| Compound | Symmetry | Theory | Result | lab value |
|---|---|---|---|---|
| MnCrO4 | Cmcm | PBE+U | maximum magnetic moment on an individual atom 4.17 μB; Js 0.71 T; magnetic energy difference ΔE = E_other − EFM (lowest-energy other order) 1 meV per magnetic atom | Mn0.5Cr0.5O2 (alloy, orthorhombically distorted rutile, CaCl2 type, Pnnm): saturation moment per atom 0.107 μB |
| Cu2GaAlSe4 | I-4 | r²SCAN | net spin moment 0.00 μB/atom | - |
| Li2FeCrO4 | Imma | PBE | calculated bandgap 0.41 eV | - |
| La5CuS4 | Cm | r²SCAN | calculated density 5.67 g/cm³; signed distance to the hull of all other phases (positive above) 25 meV atom⁻¹; cohesive energy of the solid 5.49 eV atom⁻¹; electronic density of states at the Fermi level N(EF) 0.64 per eV per atom | - |
| Be2AlVO6 | P-1 | r2SCAN+U | heat of formation -2.80 eV atom⁻¹ | - |
| Tb2CuGe4O12 | P-1 | PBE | calculated density 5.47 g/cm³; signed distance to the hull of all other phases (positive above) 8 meV atom⁻¹ | - |
| MnPO4·6H2O | P1 | r²SCAN | atomic volume 7.9 A^3/atom | - |
| Cs2GeI2Br4 | I4/mmm | HSEsol | calculated bandgap 0.41 eV | - |